Computed values

Formula & System & Theory & Remark & Result \\
\hline
bare a-InGaZnO4 surface & surface In atom (bonded to 4 O, and to F of the adsorbate; 4.1 Å below the adsorbate-free surface's top heavy atom) beside reacted HF (split into F (on In and Zn) and H (on O)), 0.86 nm⁻² coverage & PBEsol ΔSCF on r2SCAN+rVV10 geometries & its lab check passed, but had no case like this; one small patch, and a learned potential made the glass; its calibration, in a metal, may not carry over; other products may be lower & In 3d5/2 core-level binding energy (CLBE, from the surface's pre-adsorption vacuum level, aligned to one measured peak) 450.53 eV \\
adsorbate-free In2O3(111) in the bixbyite structure & surface In atom (bonded to 6 O; 0.8 Å below the surface's top heavy atom) & HSE06 ΔSCF on r2SCAN+rVV10 geometries & its calibration, in a metal, may not carry over & vacuum-referenced In 3d5/2 core-level binding energy calibrated against one experimental peak 448.84 eV \\
β-Si3N4(0001) (6.0 NH2/nm², 6.0 NH/nm²) & In atom (bonded to 3 C, and to N of the surface) of intact adsorbed InMe3, 0.67 nm⁻² coverage & HSE06 ΔSCF on r2SCAN+rVV10 geometries & its lab check passed, but had no case like this; its calibration, in a metal, may not carry over & In 3d5/2 core-level binding energy (CLBE, from the surface's pre-adsorption vacuum level, aligned to one measured peak) 447.65 eV \\
amorphous SiO2 surface at a coverage of 4.1 Si-CH3 groups per nm² & In atom (in C2H6In; bonded to 2 C, and to O of the surface) of reacted InMe3 (split into C2H6In (on O) and CH3 (on Si)), 0.69 nm⁻² coverage & PBEsol ΔSCF on r2SCAN+rVV10 geometries & its lab check passed, but had no case like this; one small patch, and a learned potential made the glass; its calibration, in a metal, may not carry over; other products may be lower & In 3d5/2 core-level binding energy (CLBE, from the surface's pre-adsorption vacuum level, aligned to one measured peak) 450.48 eV \\
adsorbate-free Cu (111) facet & In atom (in ClIn; bonded to Cl, and to 3 Cu of the surface) of reacted InCl3 (split into ClIn (on Cu) and 2 × Cl (on Cu)), 1.14 nm⁻² coverage & PBEsol ΔSCF on r2SCAN+rVV10 geometries & its lab check passed, but had no case like this; its calibration, in a metal, may not carry over; other products may be lower & In 3d5/2 core-level binding energy relative to EF (calibrated against one experimental peak) 444.30 eV \\
gaseous isopropoxodimethylindium (InMe2(OiPr)) & In atom (bonded to O and 2 C), single molecule in vacuum & HSE06 ΔSCF on r2SCAN+rVV10 geometries & its lab check passed, but lacked some of these elements; its calibration, in a metal, may not carry over & vacuum-referenced In 3d5/2 core-level binding energy calibrated against one experimental peak 450.75 eV \\
bare TiN(100) & In atom (bonded to 3 C, and to N of the surface) of intact adsorbed InMe3, coverage 0.86 per nm² & r2SCAN ΔSCF on r2SCAN+rVV10 geometries & its lab check passed, but had no case like this; its calibration, in a metal, may not carry over; the hole is probably overscreened in this small cell & In 3d5/2 core-level binding energy relative to EF (calibrated against one experimental peak) 445.03 eV \\
dimerized Si(100) (2×1) with a monolayer of Cl, one on each dimer atom & In atom (in C2H6In; bonded to 2 C, and to Cl of the surface) of reacted InMe3 (split into C2H6ClIn (with Cl from the slab, with no bond to the surface) and CH3 (on Si)), 0.85 nm⁻² coverage & r2SCAN ΔSCF on r2SCAN+rVV10 geometries & its lab check passed, but had no case like this; its calibration, in a metal, may not carry over; other products may be lower & In 3d5/2 core-level binding energy (CLBE, from the surface's pre-adsorption vacuum level, aligned to one measured peak) 450.40 eV \\
InP(100)-(2×2), ending in P dimers with one H each & surface In atom (bonded to 4 P; 1.6 Å below the surface's top heavy atom; one of 8 alike) & r2SCAN ΔSCF on r2SCAN+rVV10 geometries & its lab check passed, but had no case like this; its calibration, in a metal, may not carry over & vacuum-referenced In 3d5/2 core-level binding energy calibrated against one experimental peak 449.04 eV \\
Ru(0001) slab with an ordered (2×2) overlayer of O adatoms in threefold hcp positions (¼ monolayer) & In atom (bonded to 3 Ru of the surface) of reacted InCl3 (split into In (on Ru) and 3 × Cl (on Ru)), 0.99 nm⁻² coverage & RPBE ΔSCF on r2SCAN+rVV10 geometries & its lab check passed, but had no case like this; its calibration, in a metal, may not carry over; other products may be lower & In 3d5/2 core-level binding energy relative to EF (calibrated against one experimental peak) 443.94 eV \\
pristine AlN(10-10) & In atom (in CH3In; bonded to C, and to 2 N of the surface) of reacted InMe3 (split into CH3In (on N) and 2 × CH3 (on Al)), 1.08 nm⁻² coverage & HSE06 ΔSCF on r2SCAN+rVV10 geometries & its lab check passed, but had no case like this; its calibration, in a metal, may not carry over; other products may be lower & In 3d5/2 core-level binding energy (CLBE, from the surface's pre-adsorption vacuum level, aligned to one measured peak) 450.27 eV \\
pristine In0.5Ga0.5As(110) & surface In atom (bonded to 3 As; 0.7 Å below the surface's top heavy atom; one of 3 alike) & PBEsol ΔSCF on r2SCAN+rVV10 geometries & its lab check passed, but had no case like this; the alloy is an ordered stand-in; its calibration, in a metal, may not carry over & vacuum-referenced In 3d5/2 core-level binding energy calibrated against one experimental peak 449.22 eV \\
hydroxylated α-Al2O3(0001) slab carrying 15.3 bridging OH groups per square nanometer of surface & In atom (in C2H6In; bonded to 2 C, and to 2 O of the surface) of the adsorbed product of the step O-H* + InMe3 → O-InMe2* + CH4, 0.73 nm⁻² coverage & PBEsol ΔSCF on r2SCAN+rVV10 geometries & its lab check passed, but had no case like this; its calibration, in a metal, may not carry over; the product may have lower forms & In 3d5/2 core-level binding energy (CLBE, from the surface's pre-adsorption vacuum level, aligned to one measured peak) 448.75 eV \\
(0001) face of wurtzite-structure ZnO after hydroxylation, carrying 5.6 OH bridges per nm² & In atom (in C2H6In; bonded to 2 C, and to 2 O of the surface) of reacted InMe3 (split into C2H6In (on O) and CH3 (on Zn)), 0.92 nm⁻² coverage & r2SCAN ΔSCF on r2SCAN+rVV10 geometries & its lab check passed, but had no case like this; the slab has an unscreened polarization field; the slab's own field lowers the top's lines by roughly 0.2 eV against the substrate's; its calibration, in a metal, may not carry over; other products may be lower & In 3d5/2 core-level binding energy (CLBE, from the surface's pre-adsorption vacuum level, aligned to one measured peak) 447.49 eV \\
gaseous (cyclopentadienyl)indium (InCp) & In atom (bonded to 5 C), isolated molecule & HSE06 ΔSCF on r2SCAN+rVV10 geometries & its lab check passed, but lacked some of these elements; its calibration, in a metal, may not carry over & vacuum-referenced In 3d5/2 core-level binding energy calibrated against one experimental peak 450.64 eV \\
TiSi2(001) (Strukturbericht C54, clean surface) & In atom (in C2H6In; bonded to 2 C, and to 2 Si and 2 Ti of the surface) of reacted InMe3 (split into C2H6In (on Si and Ti) and CH3 (on Si)), 0.64 nm⁻² coverage & PBEsol ΔSCF on r2SCAN+rVV10 geometries & its lab check passed, but had no case like this; the thin slab distorts; the surface is metastable, as it has a lower form; its calibration, in a metal, may not carry over; other products may be lower & In 3d5/2 core-level binding energy relative to EF (calibrated against one experimental peak) 444.15 eV \\
bare Co(0001) & In atom (in CH3In; bonded to C, and to 3 Co of the surface) of reacted InMe3 (split into CH3In (on Co) and 2 × CH3 (on Co)), coverage 1.19 per nm² & RPBE ΔSCF on r2SCAN+rVV10 geometries & its lab check passed, but had no case like this; its calibration, in a metal, may not carry over; other products may be lower & In 3d5/2 core-level binding energy relative to EF (calibrated against one experimental peak) 443.98 eV \\